Computed values

zinc-blende ZnSe, substitutional Pb on the Zn site (PbZn), charge +2, atom: Se with 3 Zn at 2.53 Å and 1 Pb at 2.66 Å, 2.7 Å from the defect; r²SCAN; ground-state q_Bader(Se) -0.66 e